Simulation summary

r2SCAN+rVV10 gives free-standing 2H-MoS2 monolayer with Se replacing one S atom and a neighbouring S atom missing from the same plane (remark: not checked against measurements) a complex binding energy (positive if bound) for neutral defects of 0.01 eV.

RPBE//rev-vdW-DF2 gives the surface reaction AlCl3* → AlCl2* + Cl* on NiAl (110), Al/Ni-terminated, carrying 3.7 Cp per nm² beforehand (1.64 nm² of surface per periodic cell) (remark: an adsorbed state may be short-lived; the saddle has no imaginary mode on a rigid slab) a forward barrier Ea,fwd, referenced to the adsorbed reactant of 2.03 eV.

hybrid DFT (HSE06) predicts that Ni at the In position in InAlP2 [No. 115] has a shortest Ni–P separation, defect charge 0 of 2.32 Å, a displacement of Ni from the lattice site in charge state 0 of 0.02 Å, a shortest Ni–P separation, defect charge -1 of 2.35 Å, a displacement of Ni from the lattice site in charge state -1 of 0.09 Å, a shortest Ni–P separation, defect charge -2 of 2.33 Å and a displacement of Ni from the lattice site in charge state -2 of 0.02 Å.

hybrid DFT (HSE06) gives C at the La position in A-type lanthanum oxide (net magnetization 1 μB (q = +2), 0 μB (q = +1)) (remark: the same atoms are lower as another defect; such values missed their lab check) an accepting-mode phonon energy ħΩ for charge state +2, along the +2/+1 configuration coordinate of 22 meV, a lattice relaxation energy in charge state +1, starting from the relaxed structure of charge state +2 of 1.52 eV, a SHR in charge state +1, from the geometry of charge state +2 of 54, an accepting-mode phonon energy ħΩ for charge state +1, along the +2/+1 configuration coordinate of 25 meV and an emission linewidth at 0 K for electron capture by the +2 charge state of 0.56 eV.

DFT (r2SCAN) gives F_O in amorphous Ga-Zn oxide (Ga:Zn = 5:1) (3-fold O site, pre-defect bonds to Ga of 1.87/1.93/1.95 Å) (remark: a learned potential made the glass; not checked against measurements; one site in one model; includes a lasting rearrangement of the glass) a Fermi level, counted upwards from the conduction band minimum, at which the ion takes two electrons and parts into a neutral O vacancy and a distant ion (charge +1) of 0.42 eV.

DD-r2SCAN predicts that Al on Si's site next to Si on N's site in β-Si3N4 [P63/m] (on the N site with 3 Si neighbours at a mean 1.73 Å, net spin 0 μB at charge +2 and 1 μB at charge +1) (remark: it has rearranged away from the named sites; one charge is never the lowest (negative U); such values missed their lab check) has an emission linewidth at 0 K for electron capture by the +2 charge state of 0.54 eV.

HSE06 ΔSCF on r2SCAN+rVV10 geometries predicts that a surface Hf atom (bonded to 6 O, and to N of the adsorbate; 0.9 Å below the adsorbate-free surface's top heavy atom) beside the adsorbed product of the step O-H* + O-Hf(C5H5)(NMe2)2* → (O)2Hf(C5H5)(NMe2)* + HNMe2 (earlier: HfCp(NMe2)3 binds at O-H and loses NMe2 as HNMe2) on hydroxylated monoclinic HfO2(001) surface (7.6 bridging OH/nm²) (surface coverage 0.95 nm⁻²) (remark: its lab check passed, but had no case like this; the product may have lower forms; less sure for a transition metal in a compound) has a ΔEB(Hf 4f7/2) relative to the substrate line of -0.04 eV.

DFT (r2SCAN) predicts that an In atom (bonded to 5 O; 3.91 Å from the defect) at interstitial H (charge -1; as H on metal; nearest metals Zn at 1.7 Å, In at 2.1 Å, In at 3.0 Å, Zn at 3.3 Å and In at 3.9 Å) in amorphous ternary oxide containing indium and zinc in a mole ratio of 2 to 1 (remark: not checked against measurements; a learned potential made the glass; usually not the lowest form at this charge; without the cell's charged background, about 0.2 eV higher per unit of positive charge; with the core hole its sign may differ) has an initial-state contribution to the In 1s binding energy shift from the average over In atoms in the defect-free film of -0.12 eV and an initial-state chemical shift of the In 1s XPS binding energy from the same atom's defect-free value of 0.01 eV.

DD-PBE0 on HSE06 geometries gives Fe at the Ga position adjacent to Cd at the Ga position in gallium nitride (charge 0, spin 2, about C1 symmetry, nucleus: Ga with 4 N at 1.93 to 1.96 Å, 3.23 Å from the atom with the most spin) a nuclear quadrupole coupling constant (NQCC) of gallium-69 of 14.8 MHz and a net spin within the atom's Voronoi cell of 0.015 electrons.

DFT (r2SCAN) gives Pd segregant at the Ti-terminated Ir(111)/TiN(111) coincidence interface (minimum-energy site, areal solute density 1/1.02 nm⁻², commensurate 16:13 surface cells, θ = 13.9°, ε(TiN) = 0.8%, 0.8%) (remark: an idealized interface, with no sites tried inside the TiN) a nearest Ti neighbour distance from the Pd solute of 2.39 Å, a nearest Ir neighbour distance from the Pd solute of 2.70 Å, an atoms-in-molecules (AIM) charge of the Pd solute atom of -0.27 e, an atomic magnetic moment of the Pd solute, Hirshfeld partitioning of 0.00 μB and a Voronoi volume VV of solute Pd of 14.9 Å3.

PBEsol on rescaled r2SCAN geometries (VASP) gives carbon interstitial at a coherent twin boundary (CTB) lying on (111) in gold [No. 225] (referenced to its energetically preferred bulk position) (remark: not checked against measurements) a site energy ΔE for 4-fold Au coordination, 1.8 Å from the central plane of the planar defect of -0.094 eV.

DFT (r2SCAN) predicts that N on O's site in ZrSiO4 [I41/amd] (net spin 2 μB at charge +3 and 1 μB at charge +2, in a metastable form at charge +2) (remark: one charge is never the lowest (negative U); the same atoms are lower as another defect; such values missed their lab check) has an emission linewidth at 0 K for electron capture by the +3 charge state of 0.61 eV.